Pd5Al3 (Pbam) was studied in PBEsol, where its DOS near EF (about ±0.4 eV) equals 0.322 states/eV per atom.